Simulation summary

monoclinic YAgSSe [P21] | r2SCAN+D3(BJ)-ATM | static permittivity 17